Computed values

Calculations on GaN (wurtzite), Zn content 33.3% and Nb content 16.7% of cation sites (stress-free, one Ga₂₄Zn₁₆Nb₈N₄₈ SQS, most favourable unconstrained ferroelectric reversal path identified in a cell of 48 f.u.) with r2SCAN+rVV10 yield a volume per cation at the transition state of 24.41 Å³, a (c/a)_TS of 1.609 and a computed band gap (at the transition state) of 1.4 eV. With rev-vdW-DF2, we obtain for cyclo[CH(O)CHCHCHCH] adsorbed on Co(0001) a net Bader charge of the adsorbate of -1.11 e, an adsorption-induced work function shift Δφ for a surface area of 0.85 nm² per adsorbate of -1.05 eV and a highest-frequency harmonic mode of the adsorbate of 3081 cm⁻¹.